Calculated properties

Ca4PNSe (Cmcm), electrons
functional: r²SCAN + SOC
Seebeck coefficient α for a doping density of 1e+18/cm³ at 600 K: -484 μV K⁻¹
Seebeck coefficient α for a doping density of 1e+19/cm³ at 600 K: -289 μV K⁻¹
Seebeck coefficient α for a doping density of 1e+20/cm³ at 600 K: -119 μV K⁻¹